Computed values

LiNiOS [#156]
functional: r2SCAN+rVV10
V/N: 11.1 Å³/atom